Computed values

According to r²SCAN, from the Fermi surface, cubic MgSc3O4 in Pm-3m has an average plasma frequency of 6.15 eV. At the r²SCAN, from the Fermi surface level, Zr3Ni20P6 in Fm-3m shows an average plasma frequency of 1.69 eV. According to r²SCAN, from the Fermi surface, tetragonal Pd2Be in I4/mmm has an average plasma frequency of 7.16 eV. At the r²SCAN, from the Fermi surface level, tetragonal VMo2P in I-42m shows an average plasma frequency of 2.22 eV. According to PBEsol, from the Fermi surface, hexagonal Cs2Pd3Bi3 in P-6m2 has an average plasma frequency of 2.42 eV. According to r²SCAN+rVV10, from the Fermi surface, hexagonal MoTe in P63/m has an average plasma frequency of 0.80 eV. According to r²SCAN, from the Fermi surface, cubic perovskite CaNiH3 has an average plasma frequency of 5.26 eV. At the PBEsol, from the Fermi surface level, orthorhombic Lu2Ir2Be in Immm shows an average plasma frequency of 4.14 eV. At the r²SCAN, from the Fermi surface level, orthorhombic Y5Al2Sb in Cmcm shows an average plasma frequency of 1.27 eV. At the r²SCAN, from the Fermi surface level, orthorhombic YIrGe in Pnma shows an average plasma frequency of 2.66 eV. According to r²SCAN, from the Fermi surface, rhombohedral Ca3Pd2 in R-3 has an average plasma frequency of 2.62 eV. According to r²SCAN+D4, from the Fermi surface, rhombohedral Ta2BSe2 in R-3m has an average plasma frequency of 3.96 eV.